First-principles data

* Gd3 In3 Pd2 Rh4 (No. 44): r²SCAN (remark: doubtful: the cell and its end members may not have kept one structure) formation energy referenced to the Fm-3m phases of GdPd2In and GdRh2In 27.42 meV atom⁻¹